{"formula": "ScS", "sg": "No. 194", "xc": "r2SCAN meta-GGA", "modulus of rigidity (G) [GPa]": 68, "modulus of elasticity [GPa]": 168}
{"formula": "Ac₂MgIn", "sg": "No. 225", "case": "(331) face", "xc": "DFT (PBEsol)", "work function φ [eV]": 3.12}
{"formula": "Rb₂Hf₃O₆(O₂)", "sg": "No. 2", "case": "(001) face", "xc": "r2SCAN meta-GGA", "surface energy per unit area [J/m²]": 0.34}
{"formula": "Cd₃MnO₄", "sg": "No. 65", "xc": "r²SCAN+U", "incompressibility [GPa]": 152}
{"formula": "Cs₂Cd₃Te₄", "sg": "No. 72", "xc": "r2SCAN meta-GGA", "incompressibility [GPa]": 17}
{"formula": "Sc3ReOs2Ge2B", "sg": "Amm2", "xc": "r2SCAN meta-GGA", "mean atomic volume [Å³/atom]": 15.0}
{"formula": "GeSeS", "sg": "No. 59", "xc": "r²SCAN+D4", "crystallographic density D_x [g/cm^3]": 4.22, "energy relative to competing phases [meV/atom]": 44, "lab value": "GeSeS (β): density = 3.6 g/cm³ (after shock compression)"}
{"formula": "Pb2Re2O9", "sg": "P-1", "xc": "HSE06 hybrid DFT", "calculated E_g [eV]": 3.67}
{"formula": "La₃RhO₇", "sg": "No. 63", "xc": "an independent-particle absorption spectrum (r²SCAN, shifted to HSE06's gap)", "remark": "by direct transitions alone, 0.26 eV above the indirect gap", "optical absorption edge taken at α = 1 μm⁻¹ [eV]": 1.25}
{"formula": "CuCdSi3Sb5", "sg": "P1", "case": "temperature: 300, mass of: Sb, mass: 75.0", "xc": "Boltzmann equation in PET-MAD, on a structure that the potential relaxed and DFT didn't, with Sb's mass set to 75", "off-diagonal share of the phonon thermal conductivity at 300 K (BTE, machine-learned force field, mass of one atomic species changed) [%]": 0.81, "four-phonon scattering fraction for heat-carrying phonons at 300 K (BTE, MLIP, one element's mass changed) [%]": 9.4, "Λ_50 at 300 K (phonon BTE, MLIP, mass of one element changed) [nm]": 249.5, "a-axis lattice thermal conductivity at 300 K (BTE, machine-learned potential, atomic mass of one element modified) [W/(m K)]": 8.06, "b-axis lattice thermal conductivity κ_lat at 300 K with mass substitution on one element (machine-learned interatomic potential, phonon BTE) [W/(m K)]": 7.91, "c-axis κ_L at 300 K (MLIP, phonon BTE, one element's mass modified) [W/(m K)]": 7.53}
{"formula": "zinc-blende BePo", "sg": "F-43m", "xc": "r2SCAN meta-GGA", "magnetic moment per atom [Bohr magnetons per atom]": 0.00}
{"formula": "CdGeTe₂", "sg": "No. 62", "xc": "r²SCAN+rVV10", "mean atomic volume [Å³/atom]": 32.6}
{"formula": "AgAlSeS", "sg": "Cc", "xc": "HSE06 hybrid DFT", "magnetic moment per atom [Bohr magnetons per atom]": 0.00}
{"formula": "SrThAsP", "sg": "No. 109", "case": "(100) face", "xc": "r²SCAN+rVV10", "ionization potential [eV]": 4.02}
{"formula": "CoCu₆Ga₃", "sg": "No. 123", "xc": "r2SCAN meta-GGA", "site magnetic moment (max.) [μB]": 0.90, "μ_0M_s [T]": 0.08, "absolute spin polarisation at the Fermi level [%]": 6, "magnetic energy difference ΔE = E_other − E_FM (lowest-energy other order) [meV per magnetic atom]": 10}
{"formula": "Rb2Sn2O3", "sg": "P42/nnm", "case": "(001) surface", "xc": "r2SCAN meta-GGA", "surface energy per unit area [J/m²]": 0.50}
{"formula": "ScAsSe₂S", "sg": "No. 11", "xc": "r²SCAN+rVV10", "crystallographic density D_x [g/cm^3]": 4.36, "energy relative to competing phases [meV/atom]": 30, "cohesive energy (E_coh) [eV per atom]": 4.25}
{"formula": "InSiPSe", "sg": "P63mc", "xc": "HSE06 hybrid DFT", "smallest vertical energy difference, up to 5 eV, between the electron band and the next band near the conduction band edge in HSE06 [eV]": 0.00, "limited electron density-of-states effective mass (HSE06) [m_e]": 2.25}
{"formula": "Tl₄AgGaTe₄", "sg": "No. 5", "xc": "r2SCAN meta-GGA", "formation energy [eV per atom]": -0.34}
{"formula": "W3Ge", "sg": "Pm-3n", "case": "(100) surface", "xc": "r2SCAN meta-GGA", "work function φ [eV]": 4.47}
{"formula": "CaTm₅MgS₈", "sg": "No. 71", "xc": "r²SCAN, from the optical spectrum", "plasma frequency of the conduction electrons [eV]": 4.20}
{"formula": "Fe₇Co₂", "sg": "No. 164", "case": "(123̄3) face", "xc": "r2SCAN meta-GGA", "work function φ [eV]": 4.18}
{"formula": "CaY₆SbS₇", "sg": "No. 216", "xc": "r2SCAN meta-GGA", "incompressibility [GPa]": 77}
{"formula": "InGeSe", "sg": "No. 166", "xc": "AMSET without the carriers' screening of phonons (r²SCAN's bands fitted to HSE06's, with spin-orbit coupling)", "AMSET carrier mobility at an n-type doping level of 10¹⁹ cm⁻³ and T = 600 K [cm²/(V s)]": 410}
{"formula": "Ba3Gd4O9", "sg": "R32", "xc": "HSE06, on the structure from r²SCAN", "high-frequency dielectric constant (HSE06)": 3.78}
{"formula": "ZnGeN₂", "sg": "No. 122", "case": "(102) face", "xc": "r2SCAN meta-GGA", "surface energy per unit area [J/m²]": 2.03}
{"formula": "Al₉Sb₇Te₃", "sg": "No. 8", "xc": "r²SCAN+rVV10", "mean atomic volume [Å³/atom]": 31.3}
{"formula": "LaB₃O₆", "sg": "No. 146", "xc": "HSE06 hybrid DFT", "calculated E_g [eV]": 7.25}
{"formula": "NaGaSnP₂", "sg": "No. 186", "xc": "r²SCAN+rVV10", "incompressibility [GPa]": 51}
{"formula": "TiSn₇O₁₆", "sg": "No. 71", "xc": "r2SCAN meta-GGA", "magnetic moment per atom [Bohr magnetons per atom]": 0.00}
{"formula": "CaMoO₃", "sg": "No. 62", "xc": "r2SCAN meta-GGA", "energy width ΔE of the transparent range above the lowest plasmon resonance [eV]": 1.35, "width of the spectral range with hyperbolic behavior [eV]": 1.04, "chroma": 61, "lightness in CIE L*a*b* colour space": 64, "redness (a*)": 4, "b*": 60}
{"formula": "rock-salt PbSe", "xc": "Meep, on r²SCAN with the gap of HSE06", "extinction ratio of the wire-grid polariser at a wavelength of 365 nm [dB]": 39.5, "wire-grid polarizer transmittance at 365 nm [%]": 70}